[spin-polarized r2SCAN+rVV10 on geometries relaxed without spin] a shorted capacitor of wurtzite Al0.67Sc0.33N (0001) between Pt(111) electrodes, 8 cation planes thick, ordered alloy with zigzag chains of the rarer cation, fcc Pt strained to fit the film, abrupt single-domain model, with 1/3 N removed and 1/3 O added for each outermost cation at its top interface, polarized toward the top interface (remark: not checked against measurements; includes any change in the interface's reconstruction): energy change from the stoichiometric interface (relative to N2 and O2 at 0 K, uncorrected) = -3.62 eV per N replaced